Computed values

With r²SCAN, we obtain for an In atom (neighbours O at 2.09, 2.15, 2.18, 2.20, 2.23 and 2.30 Å; nearest metal Ga at 3.01 Å; 2.77 Å from the defect) at interstitial H (charge +1; as a hydroxyl; nearest metals Ga at 2.5 Å, Ga at 2.5 Å, In at 2.8 Å, In at 2.8 Å and Ga at 3.2 Å) in glassy InGaZnO4 (remark: not checked against measurements; a learned potential made the glass; includes a lasting rearrangement of the glass; without the cell's charged background, about 0.2 eV higher per unit of positive charge; with the core hole its sign may differ) an initial-state In 1s core-level shift (CLS) from the mean In binding energy in the defect-free film of -0.24 eV and a defect-induced initial-state shift in the In 1s binding energy of the same atom of -0.48 eV.
With harmonic transition-state theory on r2SCAN+rVV10//rev-vdW-DF2, we obtain for the reaction Ni(dmap)* → Ni* + dmap* on Ni/Si-terminated NiSi(010) (axes b < a < c) (dmap: 1-dimethylamino-2-propoxide) (remark: the same calculation in rev-vdW-DF2 missed its lab check on barriers) a lg(k_fwd/s⁻¹) at 200 °C of 4.6, a lg(k_fwd/s⁻¹) at 300 °C of 6.0, a lg(k_fwd/s⁻¹) at 400 °C of 7.0 and a log10 kb (s⁻¹ per site, unit coverages) at 300 °C of 8.1.
With LAK ΔSCF on r2SCAN geometries, we obtain for a Ga atom (with a share of the trapped electrons; neighbours O at 1.84, 1.91 and 1.95 Å; nearest metal Ga at 2.52 Å; 1.59 Å from the defect) at an O vacancy (charge 0; the missing O was bonded to 2 Ga and 1 Zn; nearest metals Ga at 1.5 Å, Ga at 1.6 Å, Zn at 2.4 Å, Zn at 3.1 Å and Ga at 3.2 Å) in amorphous oxide of Ga and Zn in the atomic ratio 2:1 (remark: not checked against measurements; a learned potential made the glass) a Ga 2p core-level binding energy shift relative to the Ga average in the defect-free film of -0.53 eV.
With r2SCAN on HSE06 geometries, we obtain for B incorporated on the Si sublattice next to B incorporated on the Si sublattice in 3C-carborundum (3C polytype, charge -1, spin 1/2, about Cs symmetry, nucleus: C with 1 B at 1.65 Å and 3 Si at 1.90 to 1.91 Å, 3.14 Å from the atom with the most spin, mean of 2 alike) (remark: in a test radical the isotropic part was over 25% off the all-electron value) a ¹³C Fermi contact term a of 12.0 MHz and a ¹³C anisotropic hyperfine parameter b (A∥ = a + 2b) of 3.33 MHz.
With r²SCAN, we obtain for a Ga atom (with a share of the trapped electrons; neighbours O at 1.90, 1.91 and 1.95 Å; nearest metal In at 2.69 Å; 1.46 Å from the defect) at an O vacancy holding one H (charge -1; as H on metal; the missing O was bonded to 1 In and 2 Ga; nearest metals Ga at 1.5 Å, In at 1.6 Å, Ga at 2.3 Å, Ga at 3.3 Å and In at 3.4 Å) in amorphous oxide of In and Ga in the atomic ratio 1:2 (remark: a learned potential made the glass; metals trap two of the electrons, and in HSE06 such forms are almost never as stable as charge +1) a change in atomic-sphere s occupancy Δns (same atom, with the defect minus without) of 0.10.
Calculations on Sn incorporated on the La sublattice in hexagonal lanthanum sesquioxide (charge 0, spin 1/2, about C3v symmetry, nucleus: O with 1 Sn at 2.09 Å and 3 La at 2.46 to 2.56 Å, 2.09 Å from the atom with the most spin, mean of 3 alike) with PBEsol on HSE06 geometries (remark: this charge is never the stable one) yield an isotropic hyperfine parameter a for ¹⁷O of -58.7 MHz, a ¹⁷O anisotropic HFCC A_aniso (A∥ = A_iso + 2A_aniso) of -16.8 MHz, a ¹⁷O CQ of -3.80 MHz and a Voronoi spin population of the atom of 0.119 electrons.
Calculations on Sc incorporated on the Ga sublattice next to Li incorporated on the Ga sublattice in gallium mononitride (GaN) (charge -2, Cs symmetry) with r²SCAN yield an average Li–N bond length over 4 bonds to the defect Li of 2.024 Å and a net integrated spin magnetization of 0 μ_B.
Calculations on Si(100)-p(2×2) + 5.1 HCl/nm², adsorbed on the bare buckled-dimer surface (1.18 nm² cell) with HSE06//r2SCAN+rVV10 (remark: a rebuilt layer, which a real surface needn't reach; r2SCAN+rVV10 missed its lab check on level shifts) yield a highest occupied state of the slab's upper half relative to the vacuum level of -6.27 eV and a LUMO energy of the top half of the slab with respect to the vacuum level of -4.29 eV.
With r2SCAN on r2SCAN+rVV10 geometries, we obtain for one Cl2 molecule in standard-density a-SiO2 network prepared by the bond-switch technique (remark: not checked against measurements; the glass is a bond-switching model) an overall permeation barrier along the optimal minimum-energy path (MEP) through the glass, referenced to the isolated gas species (5-cell median) of 2.00 eV and a median migration energy Em of 5 model cells (deepest site to the peak of the lowest-barrier path across the glass) of 1.97 eV.
Calculations on an In atom (bonded to 6 O; 3.77 Å from the defect) at an O vacancy (charge +2; the missing O was bonded to 1 In, 1 Ga and 1 Zn; nearest metals Ga at 2.1 Å, Zn at 2.1 Å, In at 2.2 Å, Ga at 3.1 Å and Ga at 3.3 Å) in amorphous InGaZnO_x (In/Ga/Zn molar ratio 3/2/1) with r²SCAN (remark: not checked against measurements; a learned potential made the glass; without the cell's charged background, about 0.2 eV higher per unit of positive charge; with the core hole its sign may differ) yield an initial-state In 1s core-level shift (CLS) from the mean In binding energy in the defect-free film of 0.13 eV and a defect-induced initial-state shift in the In 1s binding energy of the same atom of -0.02 eV.
With BEEF-vdW on rescaled rev-vdW-DF2 geometries, we obtain for interstitial S in the subsurface of Si-terminated NiSi2(111) (2.0 S atoms/nm², most stable site up to 2.58 Å deep) (remark: the same calculation in rev-vdW-DF2 missed its lab check on pure metals; a host atom moved far off its site; metastable, as a structure with a displaced host atom lies lower) an energy of absorption of sulfur with respect to gaseous H2S minus H2 (negative when exothermic) of 2.90 eV and an energy referenced to sulfur adsorbed on the surface of 3.77 eV.
Calculations on SiMe3(NMe2) adsorbed on amorphous Si3N4 with 4.3 F and 4.3 NH per nm² (coverage 0.86 per nm², intact) with r2SCAN+rVV10 (remark: one small patch, and a learned potential made the glass; the surface is metastable, as it has a lower form) yield a closest H···N hydrogen-bonding contact, surface N-H as donor of 2.03 Å, a largest change in Si-N bond length on adsorption of 0.027 Å and a largest change in C-N bond length on adsorption of 0.019 Å.
With PBEsol on r2SCAN geometries, we obtain for Al migration by the vacancy mechanism in Mo3Si in Pm-3n (on Mo's site, paired with a vacancy of Mo) (remark: the same calculation in r2SCAN missed its lab check; an upper bound) a diffusion activation energy at constant vacancy concentration of 2.12 eV.
Calculations on the gas-phase dissociation LaH(NEtMe)2 → LaH(NEtMe) + NEtMe with PBE0-D3(BJ)//ωB97X-D3(BJ) (remark: not checked against measurements) yield a bond strength (BDE, 0 K) of 3.40 eV.
With r²SCAN, we obtain for an O atom (bonded to 1 Ga and 3 Zn; 3.97 Å from the defect) at an O vacancy with one H 2.3 Å away (charge -1; as H on metal; the missing O was bonded to 1 Ga and 3 Zn; the metals nearest to the vacant site are Zn at 1.3 Å, Ga at 1.5 Å, Zn at 2.0 Å, Zn at 2.4 Å and Zn at 3.5 Å) in amorphous oxide of Ga and Zn in the atomic ratio 1:5 (remark: not checked against measurements; a learned potential made the glass; metals trap two of the electrons, and in HSE06 such forms are almost never as stable as charge +1; without the cell's charged background, about 0.2 eV higher per unit of positive charge; with the core hole its sign may differ) an initial-state O 1s core-level shift (CLS) from the mean O binding energy in the defect-free film of -0.23 eV and a defect-induced initial-state shift in the O 1s binding energy of the same atom of -0.35 eV.
With PBEsol ΔSCF on r2SCAN geometries, we obtain for an In substitutional next to a C substitutional in germanium (Ge) (at the measured lattice, charge -1, atom: Ge with 1 C at 2.05 Å and 3 Ge at 2.48 to 2.51 Å, 2.1 Å from the defect) (remark: such values missed their lab check; one k-point can split like atoms by about 0.3 eV) a ΔEB(Ge 2p) relative to the perfect crystal of 0.09 eV.
Calculations on N incorporated on the O sublattice next to Al incorporated on the Mg sublattice in magnesium monoxide (MgO) (charge +1, spin 1/2, about C2v symmetry, nucleus: Mg with 5 O at 2.05 to 2.13 Å and 1 N at 2.16 Å, 2.16 Å from the atom with the most spin, mean of 4 alike) with r2SCAN on HSE06 geometries (remark: the isotropic part lacks core polarization) yield a ²⁵Mg isotropic hyperfine coupling constant of -0.25 MHz and an anisotropic ²⁵Mg hyperfine coupling constant b (A∥ = a + 2b) of -1.03 MHz.
Calculations on B–O bond scission by HF(aq) in the B(OH)2-OSi(OH)3 cluster model of borosilicate glass (6 further explicit waters, etchant at 1 mol/L, associative path) with r2SCAN-D4/SMD//B3LYP-D4 (remark: this method missed its lab check) yield a largest free energy barrier at 25 °C measured from the reactants or any preceding minimum of 32.3 kJ mol⁻¹ and a decadic logarithm of the Eyring–Polanyi rate per bond in s⁻¹ at 25 °C with etchant at 1 mol dm⁻³ of 7.1.
With HSE06 on r2SCAN geometries, we obtain for a Ga atom (neighbours O at 1.80, 1.81, 1.85 and 1.86 Å; nearest metal Zn at 2.97 Å; 2.17 Å from the defect) at interstitial H (charge +1; as a hydroxyl; nearest metals Ga at 2.2 Å, Zn at 2.3 Å, Zn at 2.3 Å, Zn at 2.7 Å and Zn at 2.8 Å) in amorphous InGaZnO_x (In/Ga/Zn molar ratio 1/3/6) (remark: such values missed their lab check; a learned potential made the glass; includes a lasting rearrangement of the glass) a ⁷¹Ga quadrupolar coupling constant C_Q of 10.2 MHz and an asymmetry ηQ of the quadrupole coupling tensor of 0.78.
With PBE0-D3(BJ) on r2SCAN+rVV10 geometries, we obtain for the reaction Si-O + NH3 → Si-NH2 + H-O of one molecule with one Si-O bond in BSG (Si30B8O72, B:Si = 4:15) (at one 1.61 Å bond picked as typical, with the attacked Si bonded to 4 O, and the leaving O to 2 Si at an angle of 153° to the bond) (remark: the same calculation in r2SCAN+rVV10 missed its lab check on reaction energies; the glass is a bond-switching model) a ΔEr with respect to the isolated gas molecule and the empty glass host (exothermic if < 0) of 0.87 eV.
Calculations on the association complex formed by MoF5 and AlH(CH3)2 in the gas phase before they exchange ligands to yield MoHF4 and Al(CH3)2F (doublet) with ωB97X-D3(BJ) yield a distance between the Mo and F atoms whose bond is broken in the reaction of 2.21 Å, a Mayer bond index of the Mo-F bond that the reaction cleaves of 0.28, a distance between the Al and H atoms whose bond is broken in the reaction of 1.57 Å, a Mayer bond index of the Al-H bond that the reaction cleaves of 0.96, a Mo–H distance (bond formed in the reaction) of 4.30 Å and a Mayer bond order of the Mo–H bond formed in the reaction of 0.00.
With r2SCAN+rVV10, we obtain for an unsupported (-111) nanosheet comprising 6 cationic layers of m-ZrO2 (P21/c) (with 2 H2O taken up on each face, doped with 2 N for O and 1 O vacancy per 44 Å² cell, dopants in the middle layers) (remark: not checked against measurements; sensitive to the arrangement of H; the k-mesh can miss a band edge) an ionisation energy on the higher-vacuum-level side of 6.54 eV, an ionization potential (IP) at the face with the lower vacuum level of 6.31 eV, an EA (higher-vacuum-level surface) of 3.18 eV, a depth of the conduction band minimum below the lower of the two surface vacuum levels of 2.95 eV and a calculated electronic band gap (counting any surface states) of 3.36 eV.
With HSE, we obtain for an O vacancy with added 2 H near the interface of SiO2 on Si(001) (model 2) (0.2 Å into the amorphous SiO2 from interface 1) (remark: one site in one model) a net spin magnetic moment in charge state +2 of 0.00 μ_B.
Calculations on a surface O atom (bonded to 2 Hf, and to Zr of the adsorbate; level with the adsorbate-free surface's top heavy atom) beside the adsorbed product of the step Zr(NMe2)4 → Zr(NMe2)3* + NMe2* on bare monoclinic-phase HfO2 (-111) substrate (coverage 0.76 per nm²) with HSE06 ΔSCF on r2SCAN+rVV10 geometries (remark: its lab check passed, but had no case like this; the product may have lower forms) yield an O 1s core-level binding energy (CLBE, from the surface's pre-adsorption vacuum level, aligned to one measured peak) of 535.33 eV and an O 1s binding energy shift relative to the substrate peak of -0.16 eV.
With ωB97M-V/SMD//B3LYP-D4, we obtain for the 1st intermediate of aq. Si-O cleavage by H3PO4 (Si(OH)2F-OSi(OH)3, cluster model for SiO2) (no further explicit waters, etchant at 1 mol/L, associative path; at this point: adduct) a Wiberg bond index of the Si–O bond to the leaving group of 0.67, an IAO atomic charge at the Si centre of 1.95 e and a leaving O atom charge (IAO) of -1.02 e.
With binary-encounter-Bethe (BEB) theory on G0W0 levels//ωB97X-D3(BJ), we obtain for gaseous TiCl4(OMe2) (name: tetrachloro(dimethyl ether)titanium) (remark: not checked against measurements) an electron-impact total ionization cross section (TICS) at 12 eV of 0.353 Å², an electron-impact total ionization cross section (TICS) at 15 eV of 3.34 Å², an electron-impact total ionization cross section (TICS) at 20 eV of 9.17 Å², an electron-impact total ionization cross section (TICS) at 30 eV of 17.2 Å², an electron-impact total ionization cross section (TICS) at 50 eV of 23.6 Å² and an electron-impact total ionization cross section (TICS) at 70 eV of 25.0 Å².
Calculations on a Zn atom (bonded to 4 O; 3.10 Å from the defect) at interstitial H (charge -1; as H on metal; nearest metals Ga at 1.6 Å, Zn at 2.3 Å, Zn at 2.4 Å, Ga at 2.7 Å and Zn at 3.1 Å) in amorphous InGaZnO_x (In/Ga/Zn molar ratio 1/3/2) with LAK on r2SCAN geometries (remark: such values missed their lab check; a learned potential made the glass; usually not the lowest form at this charge) yield a ⁶⁷Zn quadrupole coupling constant (C_Q) of 20.8 MHz.
Calculations on a single antimony adatom on bare WC(0001) ending in W with transition-state theory on r2SCAN+rVV10 (remark: this method missed its lab check on barriers) yield a single-path hopping rate in the most favorable direction at 25 °C of 19000 s⁻¹, a single-path hopping rate in the most favorable direction at 100 °C of 730000 s⁻¹, a single-path hopping rate in the most favorable direction at 250 °C of 4.7e+07 s⁻¹ and a single-path hopping rate in the most favorable direction at 400 °C of 4.8e+08 s⁻¹.
Calculations on perovskite CaTiO3:Nd,Al (4 Nd_Ca + 4 Al_Ti per 8 f.u.) (one quasi-random cell, stress-free, space group P1, pseudocubic axes a ≤ b ≤ c) with DFT-LDA (remark: not checked against measurements; the perovskite cell's tilts and polarity may come from its cation order) yield an average bond angle at the anions bridging octahedra of 158.3 degrees and a maximum absolute deviation of the lattice angles α, β, γ from 90° of 0.1 degrees.
With r²SCAN, we obtain for an O atom (bonded to 4 In; 3.31 Å from the defect) at interstitial H (charge -1; as a hydroxyl; nearest metals Ga at 2.4 Å, In at 2.5 Å, In at 2.6 Å, In at 2.6 Å and In at 2.9 Å) in amorphous In-Ga oxide (In:Ga = 2:1) (remark: such values missed their lab check; a learned potential made the glass; it may ionize in a larger cell; metals trap two of the electrons, and in HSE06 such forms are almost never as stable as charge +1; the sign means little, as η is near 1) a NQCC C_Q for ¹⁷O of 2.91 MHz and an asymmetry ηQ of the quadrupole coupling tensor of 0.98.
With ωB97M-V/SMD//B3LYP-D4, we obtain for the first intermediate in the aqueous cleavage of the Si-Sb bond of Si(OH)3-SbH2 (a cluster model of antimony-doped silicon) by F⁻ (3 further explicit waters, etchant at 1 mol/L, associative path; at this point: adduct) a Wiberg bond index of the Si–Sb bond to the leaving group of 0.49, an IAO atomic charge at the Si centre of 1.77 e, a leaving Sb atom charge (IAO) of -0.30 e and a Si-F Wiberg bond order (new bond) of 0.51.
Calculations on a free-standing 2.94 nm thick (100) film of Co in Fm-3m (17 atomic layers, 300 K, current along [001]) with GGA-PBEsol (remark: not checked against measurements; a lower magnetic state may have been missed) yield a width-normalized ballistic conductance at ΔEF = -0.2 eV of 54.9 G₀/nm, a width-normalized ballistic conductance at ΔEF = -0.1 eV of 56.8 G₀/nm, a width-normalized ballistic conductance at ΔEF = +0.1 eV of 58.4 G₀/nm and a width-normalized ballistic conductance at ΔEF = +0.2 eV of 57.4 G₀/nm.